According to HSE06, Au at an interstitial site in Al₇BN₈ (Cm) (alloy with ordered site occupancies) has a nearest-neighbour distance dNN of Au (neighbour: B), charge +1 of 1.97 Å, a nearest-neighbour distance dNN of Au (neighbour: B), charge -1 of 1.94 Å, a nearest-neighbour distance dNN of Au (neighbour: B), charge -2 of 1.96 Å and a nearest-neighbour distance dNN of Au (neighbour: B), charge -3 of 1.98 Å.